First-principles data

At the B3LYP-D4/C-PCM with no outer waters level, the [Co(C3H2O4)2(H2O)2]²⁻ dianion in the aqueous phase (octahedral, quartet, ligand bound by 4 carboxyl O; ligand, in any protonation state: malonate) shows a d_min(Co–O_carboxyl) of 2.069 angstrom, a longest Co–O(carboxyl) bond length of 2.079 angstrom and a cobalt–water bond length of 2.207 angstrom.